With mBEEF, we obtain for Rb5LiSOTe (P4mm) (remark: doubtful) a hole mass (harmonic mean over directions) of 2.388 m_e.